Zn at the Σ = 9 (114)[1-10] symmetric tilt grain boundary in bcc W, 1.17 solute atoms per nm² by RPBE (remark: the same calculation in r2SCAN missed its lab check) => segregation energy at the most stable site, relative to the most stable site in bulk W (negative = bound) -0.76 eV